Computed values

Crystal; Space group; Case; Functional; Remark; Longitudinal speed of sound in a polycrystal [km/s]; Transverse speed of sound in a polycrystal [km/s]; Elastic Debye temperature [K]; experiment
SrCrO2; P4/mmm; -; DFT (PBEsol); not the ground state; 6.244; 3.540; 495.1; -
ordered Sn0.25Ge0.125Si0.625; Ima2; -; PET-MAD-S 1.6 (machine-learned potential); -; 5.561; 3.141; 361.0; -
NbAg7; Fm-3m; -; PET-OMat-S (machine-learned potential); -; 3.614; 1.577; 201.8; -
vacancy-ordered double perovskite cesium hexabromoplatinate; Fm-3m; -; MACE-MPA-0 (machine-learned potential); -; 1.920; 1.098; 108.1; -
SnSTe; F-43m; -; PET-OMAD-S (machine-learned potential); -; 3.131; 1.516; 168.1; -
Al4B3As7; Imm2; -; DFT (PBEsol); -; 6.297; 3.684; 459.1; -
FeRhAl2; P4/mmm; -; DFT (PBEsol); -; 7.068; 4.052; 580.9; -
ordered ScAs0.5Sb0.5; R-3m; -; DFT (r2SCAN); -; 5.284; 3.061; 355.9; -
BaSrInVO6; F-43m; -; PET-OMat-S (machine-learned potential); -; 6.237; 3.371; 470.0; -
Y2Zr2S7; Fd-3m; -; SevenNet-0 (machine-learned potential); -; 5.432; 2.575; 301.1; -
manganese trifluoride; Pm-3m; -; MACE-MPA-0 (machine-learned potential); -; 6.448; 3.524; 471.9; -
antiperovskite tetramanganese nitride; Pm-3m; -; SevenNet-l3i5 (machine-learned potential); -; 6.299; 3.440; 521.7; -
MnPd2Li; Fm-3m; -; MACE-MPA-0 (machine-learned potential); -; 4.293; 2.155; 296.0; -
TiCo7; Fm-3m; -; SevenNet-0 (machine-learned potential); -; 5.428; 2.741; 408.0; -
Zr2FeN; P63/mmc; -; DFT (PBEsol); -; 6.153; 3.293; 451.2; -
body-centered cubic niobium metal; -; -; PET-MAD-S 1.6 (machine-learned potential); -; 3.720; 0.964; 124.4; longitudinal speed of sound 5068 m/s (293 K), transverse speed of sound 2092 m/s (293 K), Debye temperature 277 K (low-temperature limit)
Ga4As3Bi; P-43m; -; GFN1-xTB (tight binding); -; 3.758; 1.977; 218.5; -
PdGa; Pm-3m; -; PET-OMAD-S (machine-learned potential); -; 4.293; 1.772; 245.6; -
MoCuO4; Cmmm; -; DFT (r2SCAN); -; 5.959; 3.367; 499.3; -
Fe2Pt3Pd7; C2/m; same cell size and shape as Fe2Pt3Ni7; DFT (r2SCAN); -; 6.516; 3.003; 438.4; -
Sn6SiO8; F-43m; -; SevenNet-0 (machine-learned potential); -; 2.886; 1.591; 198.2; -
TaFe4Au; F-43m; -; hybrid DFT (HSE06); doubtful; 4.692; 2.452; 339.0; -
Ta7Pd; Pm-3; -; SevenNet-0 (machine-learned potential); -; 4.271; 1.807; 231.1; -
rock-salt InP; Fm-3m; -; GFN1-xTB (tight binding); -; 5.278; 2.907; 354.9; "InP (F-43m): transverse speed of sound 3.1 km/s, Debye temperature 425 K; InP (zincblende, F-43m): longitudinal speed of sound 5.13 km/s (300 K)"
Re3Ir; Pm-3m; -; DFT (r2SCAN); -; 5.681; 3.193; 433.5; -
Re7Fe; Fm-3m; on the lattice of Mn7Fe; MACE-MPA-0 (machine-learned potential); -; 7.670; 3.617; 543.5; -
Y6In2O; Fm-3m; -; MACE-MPA-0 (machine-learned potential); -; 4.258; 2.398; 268.5; -
InGaB2P4; P1; -; PET-OMat-S (machine-learned potential); -; 6.582; 3.753; 483.2; -
KHgCl3; Pm-3m; -; hybrid DFT (HSE06); -; 3.454; 1.629; 176.7; -
MnPtCoSn; F-43m; -; DFT (r2SCAN); doubtful: the cell is unstable against strain in DFT; 4.583; 2.270; 305.1; -
Mg4Ta4FeRu3Ni4; P-43m; -; PET-OMat-S (machine-learned potential); -; 4.913; 2.368; 324.4; -
Ti6CrCo5; Cmmm; -; DFT (PBEsol); -; 6.247; 3.063; 438.9; -